Computed values

Within DFT-PBEsol, monoclinic GeSi2O6 in No. 5 ((001)-plane biaxial strain: +2%) is found to have a longest Ge bond length in the first coordination shell of 1.743 Å and a strain component in the direction normal to (001) of -0.665 %.